LiNaO₃Pu (space group P2₁/m) | r2SCAN meta-GGA | electron effective mass along b 4.7 m_e
GaGeLi₃O₅ (space group Pna2₁) | r2SCAN meta-GGA | electron m* (∥ c) 0.46 m_e | conduction-band effective mass along a 0.49 m_e | electron effective mass along b 0.55 m_e
Cl₂Cr₃H₆NiO₆ (space group R-3m) | r²SCAN+U | conduction-band effective mass parallel to the ab plane 6.9 m_e | electron m* (∥ c) 5.3 m_e
BMnO₃ (space group R-3) | r²SCAN+U | conduction-band effective mass parallel to the ab plane 2.8 m_e | electron m* (∥ c) 2.3 m_e
Cu₂HfMnS₄ (space group I-42m) | r2SCAN meta-GGA | conduction-band effective mass parallel to the ab plane 1.5 m_e | electron m* (∥ c) 1.5 m_e
AtFSr (space group P4/nmm) | r²SCAN+rVV10 | conduction-band effective mass parallel to the ab plane 0.24 m_e | electron m* (∥ c) 0.28 m_e
Cd₂GeP₄Sn (space group I-4) | r2SCAN meta-GGA | conduction-band effective mass parallel to the ab plane 0.10 m_e | electron m* (∥ c) 0.093 m_e
AuC₂Li (space group P-6m2) | r2SCAN meta-GGA | conduction-band effective mass parallel to the ab plane 0.31 m_e | electron m* (∥ c) 0.17 m_e
MgSn(AsO4)2 (space group C2/m) | r2SCAN meta-GGA | electron effective mass along b 0.32 m_e | electron effective mass along a direction 9° from [100] 0.43 m_e | electron effective mass at 9° from the normal to the ab plane 0.48 m_e
BrLuTe (space group Pmmn) | r²SCAN+rVV10 | electron effective mass along b 0.67 m_e | conduction-band effective mass along a 0.78 m_e | electron m* (∥ c) 1.3 m_e
F₅NaPu (space group P-1) | r2SCAN meta-GGA | conduction-band effective mass along a 8.2 m_e
K₂LaS₄Y (space group P2/m) | r²SCAN+rVV10 | electron effective mass along a direction 6° from [100] 0.59 m_e | electron effective mass along b 0.63 m_e | electron effective mass at 6° from the normal to the ab plane 0.81 m_e